## MnAl2AsO8 (Cmmm, no. 65), T = 600 K
r2SCAN+U results
lattice thermal conductivity: 14 W/(m K)
isotopically pure lattice thermal conductivity: 14 W/(m K)
lattice thermal conductivity in 100 nm grains: 9.5 W/(m K)
lattice thermal diffusivity: 3.3 mm²/s
isochoric heat capacity: 4.10 MJ/(m³ K)
heat capacity weighted anharmonic linewidth percent of frequency: 2.0

## RbZnBP2O8 (P-1, no. 2), conduction-band electrons
r2SCAN+SOC results
highest power factor over relaxation time (300 K): 3.1 ×10¹⁰ W/(m K² s)
highest power factor over relaxation time (600 K): 8.6 ×10¹⁰ W/(m K² s)
highest power factor over relaxation time (900 K): 15 ×10¹⁰ W/(m K² s)

## Tl3V5O14 (P31m, no. 157), holes in the valence band
r2SCAN+SOC results
Seebeck coefficient at 900 K (doping 1e+18 per cm³): 774 μV/K
Seebeck coefficient at 900 K (doping 1e+19 per cm³): 575 μV/K
Seebeck coefficient at 900 K (doping 1e+20 per cm³): 376 μV/K
Seebeck coefficient at 900 K (doping 1e+21 per cm³): 175 μV/K

## BaLa2MnSe5 (I4/mcm, no. 140)
r2SCAN+rVV10 results
rms displacement along one axis at 298 K (Ba): 0.122 Å
rms displacement along one axis at 298 K (La): 0.096 Å
rms displacement along one axis at 298 K (Mn): 0.104 Å
rms displacement along one axis at 298 K (Se): 0.112 Å